Computed values

r2SCAN predicts that wurtzite AlN with Mg on 8.33% of the cation sites and Ti on 8.33% of the cation sites ((0001) film at -3% biaxial strain, one quasi-random Al40Mg4Ti4N48 cell) (remark: the same calculation in HSE06 missed its lab check) has a calculated band gap (counting any defect levels) of 2.32 eV.

r2SCAN predicts that rock salt Al0.75Sc0.25N with compensating vacancies on 4.17% of the cation sites and compensating vacancies on 4.17% of the N sites (fully relaxed, single Al₃₄Sc₁₂N₄₆ SQS) (remark: the same calculation in HSE06 missed its lab check) has a calculated band gap (counting any defect levels) of 2.04 eV.